First-principles data

compound, system, method, remark, ¹⁷O quadrupole coupling constant (C_Q) [MHz]
amorphous Ga-Zn oxide (Ga:Zn = 1:2), "O atom (bonded to 1 Ga and 3 Zn; 2.89 Å from the defect) at interstitial H (charge +1; as a hydroxyl; nearest metals Ga at 2.5 Å, Zn at 2.6 Å, Zn at 2.7 Å, Ga at 2.8 Å and Zn at 3.0 Å)", HSE06 on r²SCAN geometries, such values missed their lab check; a learned potential made the glass; includes a lasting rearrangement of the glass, 1.33